Crystal	Case	Method	Remark	Atomic-sphere magnetic moment of the Hf at t = 138.08 fs [μB]	Atomic-sphere magnetic moment of the Hf at t = 181.38 fs [μB]	Atomic-sphere magnetic moment of the Hf at t = 225.27 fs [μB]	Atomic-sphere magnetic moment of the Hf at t = 278.78 fs [μB]	Atomic-sphere magnetic moment of the Hf at t = 330.17 fs [μB]	Atomic-sphere magnetic moment of the Hf at t = 371.67 fs [μB]
fluorinated monoclinic HfO2(001), with 7.6 bridging F per nm²	recoil ejection of Hf from the surface, kick along the outward normal to the Hf atom, which has 4 Hf-O and 2 Hf-F bonds to the surface and lies 1.13 Å below the highest atom, 1.06 nm² cell at 0 K, one trajectory after a recoil of 17.35 eV	r2SCAN molecular dynamics	may be off, as the trajectory didn't conserve energy well	0.00	0.00	0.00	0.00	0.00	0.00